Compound  Space group  System  Method  Remark  γ_surf [J/m^2]  lab value
Ni2NbAl  Fm-3m  (110) surface, no spin  r²SCAN  -  2.09  -
lanthanum disilicate  Pnma, no. 62  (310)-oriented surface  r²SCAN  -  1.03  -
GaBCH₃F₃  P3̄m1, no. 164  (112̄2)-oriented surface  r2SCAN+D4  perhaps lowered by a distortion  0.05  -
titanium dioxide  C2/m, no. 12  (201̄)-oriented surface  r²SCAN  -  0.28  TiO2 (rutile, P42/mnm): mean surface energy = 2.2 J/m² (anhydrous surface)
IrMgSrBaO₆  F4̄3m, no. 216  (111)-oriented surface  r²SCAN  -  1.29  -
Cr₂MoNd₃B₁₂  C2/m, no. 12  (111)-oriented surface  r²SCAN  -  2.43  -
SnGeB₆  Imma, no. 74  (010)-oriented surface  r²SCAN  -  1.40  -
Sb₃AsO₆  Pc, no. 7  (105)-oriented surface  r2SCAN+rVV10  may be polar  0.42  -
Sn₆Zn₇K₄Sb₁₀  R3m, no. 160  (213̄1)-oriented surface  r²SCAN  may be polar  0.45  -
SnLa₂S₅  Pbam, no. 55  (221)-oriented surface  r2SCAN+rVV10  -  0.76  -
hafnium disilicide  Fddd, no. 70  (100)-oriented surface  r²SCAN  -  1.71  -
Ir₃LiO₈  C2/m, no. 12  (201)-oriented surface  r²SCAN  -  0.95  -
cesium metagermanate  C2/m, no. 12  (111̄)-oriented surface  r²SCAN  -  0.21  -
Zr₅YN₄  C2/m, no. 12  (401)-oriented surface  r²SCAN  -  1.96  -
Ra2HfTiO6  Fm-3m  (100) surface  r²SCAN  -  1.08  -
CaGaTiN3  Cc  (010) surface  r²SCAN  -  1.51  -
thallium bismuth telluride  Fd3̄m, no. 227  (210)-oriented surface  r2SCAN+rVV10  -  0.40  -
BaPd2Al2  P4/nmm  (112) surface  r²SCAN  -  0.82  -
DyCsSb₂Se₅  Pnma, no. 62  (001)-oriented surface  r2SCAN+rVV10  -  0.30  -
Ti₂MnMgO₆  R3, no. 146  (101̄7)-oriented surface  r2SCAN+U  -  1.10  -
germanium monoxide  R3, no. 146  (101̄1)-oriented surface  r²SCAN  may be polar  0.45  -
CaY3O2N2  C2/m  (101) surface  r²SCAN  -  1.05  -
Cd₃Mg₅Ag₂I₁₈  P1, no. 1  (101)-oriented surface  r2SCAN+rVV10  -  0.24  -
K2Ba7(O2)8  P-1  (113) surface  r²SCAN  -  0.46  -
Ir2SnSb  Pmc21  (120) surface  r²SCAN  -  1.48  -
TiMn₂O₆  P4₂/mnm, no. 136  (110)-oriented surface  r²SCAN  -  1.02  -
Ga₂O₂NCl₅  P1̄, no. 2  (111)-oriented surface  r2SCAN+rVV10  -  0.10  -
Ga₂CuAgTe₂Se₂  C2, no. 5  (121̄)-oriented surface  r2SCAN+rVV10  -  0.47  -
NiV₄B₄  C2/m, no. 12  (112)-oriented surface, NM calculation  r²SCAN  -  3.30  -
AlGe2Si2As  P3m1  (0001) surface  r²SCAN  may be polar  1.46  -
Ge₂Se  Cmmm, no. 65  (100)-oriented surface  r²SCAN  -  0.49  -
YRe2SiC  Cmcm  (001) surface  r²SCAN  -  2.19  -